r2SCAN molecular dynamics run on clean Pt(111), one impact of a neutral 14.3 eV Xe atom, incidence angle 45° from the surface normal, impact parameters 1.61 and 1.20 Å to two top-layer Pt atoms, slab at 0 K, depth measured from the topmost host atom, positive inward (remark: one trajectory, not a mean) finished: projectile depth after 1.3 fs = -4.26 Å, projectile depth after 16.5 fs = -3.77 Å, projectile depth after 30.6 fs = -3.30 Å, projectile depth after 44.7 fs = -2.84 Å, projectile depth after 59 fs = -2.39 Å, projectile depth after 73.9 fs = -1.97 Å
r2SCAN molecular dynamics run on bare W(100), one impact of a neutral 15 eV He atom, incident along the normal, on a line that passes 0.19 Å from W 1.5 Å below the top and 0.21 Å from W 4.7 Å below the top, slab at 0 K, depths below the host's highest atom, negative above it (remark: one trajectory, not a mean) finished: projectile depth after 0.5 fs = -2.82 Å, projectile depth after 2.9 fs = -2.17 Å, projectile depth after 5.4 fs = -1.52 Å, projectile depth after 7.9 fs = -0.87 Å, projectile depth after 10.6 fs = -0.23 Å, projectile depth after 14.2 fs = 0.40 Å
r2SCAN molecular dynamics run on clean monoclinic HfO₂(-111) surface, one impact of a neutral 50 eV Ar atom, incident along the normal, aimed at a point 0.1 Å from the middle of the widest gap between the top atoms, on a line that passes 0.30 Å from O 2.0 Å below the top and 1.78 Å from Hf 1.5 Å below the top, slab at 0 K, depths below the host's highest atom, negative above it (remark: one trajectory, not a mean) finished: projectile depth after 0.8 fs = -2.57 Å, projectile depth after 5 fs = -1.92 Å, projectile depth after 9.2 fs = -1.27 Å, projectile depth after 13.4 fs = -0.62 Å, projectile depth after 17.7 fs = 0.03 Å, projectile depth after 22.5 fs = 0.66 Å
r2SCAN molecular dynamics run on initially clean Si(100)-p(2×2) buckled-dimer surface with F at a coverage of 13.5 × 10¹⁴ cm⁻², one impact of a neutral 25 eV Ar atom, incident along the normal, aimed at a point 0.1 Å from the middle of the widest gap between the top atoms, on a line that passes 1.44 Å from F 0.5 Å below the top and 0.89 Å from Si 3.5 Å below the top, slab at 0 K, depths below the host's highest atom, negative above it (remark: one trajectory, not a mean) finished: projectile depth after 1.2 fs = -3.00 Å, projectile depth after 7.1 fs = -2.35 Å, projectile depth after 13 fs = -1.70 Å, projectile depth after 19 fs = -1.05 Å, projectile depth after 25.2 fs = -0.40 Å, projectile depth after 31.9 fs = 0.23 Å
r2SCAN molecular dynamics run on (0001) facet of a graphite crystal, one impact of a neutral 14 eV Ar atom, incidence angle 45° from the surface normal, impact parameters 1.90 and 1.47 Å to two top-layer C atoms, slab at 0 K, depth measured from the topmost host atom, positive inward (remark: one trajectory, not a mean) finished: projectile depth after 46.1 fs = -1.62 Å, projectile depth after 58.3 fs = -1.83 Å, projectile depth after 70.2 fs = -2.13 Å, projectile depth after 82 fs = -2.47 Å, projectile depth after 93.7 fs = -2.81 Å, projectile depth after 105.5 fs = -3.16 Å
r2SCAN molecular dynamics run on single layer of MoS₂, one impact of a neutral 75 eV Ar atom, normal impact on a slab at 0 K, aimed 0.1 Å off center in the widest gap between top atoms, with top S atoms 1.73 and 1.87 Å off the incident axis, signed depth from the topmost host atom, negative outward (remark: one trajectory, not a mean) finished: projectile depth after 22.6 fs = 0.62 Å, projectile depth after 31.3 fs = 1.91 Å, projectile depth after 40.5 fs = 3.21 Å, projectile depth after 53.7 fs = 5.16 Å, projectile depth after 62.1 fs = 6.46 Å
r2SCAN molecular dynamics run on amorphous SiO₂ with free OH at a surface density of 1.4 groups/nm², one impact of a neutral 25 eV H atom, incident along the normal, aimed at a point 0.1 Å from the highest Si atom, on a line that passes 1.28 Å from O at the top and 1.96 Å from H 0.1 Å above the top, slab at 0 K, depths below the host's highest atom, negative above it (remark: the pseudopotentials make the closest collision's repulsion too low; one trajectory, not a mean; a learned potential made the glass) finished: projectile depth after 5.7 fs = -0.07 Å, projectile depth after 6.8 fs = -0.67 Å, projectile depth after 7.7 fs = -1.26 Å, projectile depth after 8.7 fs = -1.86 Å, projectile depth after 9.7 fs = -2.46 Å